Computed values

triclinic Ni₃PdFe (P-1, No. 2) by r2SCAN → net magnetic moment μ 1.12 μB per atom
tetragonal Ni₂PdCo₃ (P4/mmm, No. 123), (110) face, 3.5 Å film by HISS (remark: doubtful: the cells may be in different spin or electronic states, so their differences needn't come from the stated change) → net magnetic moment μ 1.48 μB per atom
tetragonal In₂NiCo₅ (I4/mmm, No. 139) by HSE06 → net magnetic moment μ 1.04 μB per atom
NiCuO₂, (100) slab, about 7 Å thick (on the ordered crystal's own axes), with Li for the outermost Cu by r2SCAN (remark: doubtful) → net magnetic moment μ 0.08 μB per atom